DFT results

| Crystal | Case | Functional | Remark | Cu 2p3/2 core-level binding energy (CLBE, Fermi-level reference, aligned to one measured peak) [eV] | XPS chemical shift of Cu 2p3/2 from the substrate component [eV] |
|---|---|---|---|---|---|
| clean Cu(111) surface | surface Cu atom (bonded to 9 Cu, and to Mo of the adsorbate; 0.2 Å below the adsorbate-free surface's top heavy atom) beside intact adsorbed MoCl5, surface coverage 1.14 nm⁻² | PBEsol ΔSCF on r2SCAN+rVV10 geometries | its lab check passed, but had no case like this; may include a change of magnetic state | 932.85 | 0.03 |